First-principles data

- BiSb$_{3}$STe$_{5}$ (Pm, No. 6), +2.4% uniaxial deformation along [001]: r2SCAN+rVV10 energy relative to the unstrained cell 1.407 meV/atom, uniaxial stress, positive in tension 0.559 GPa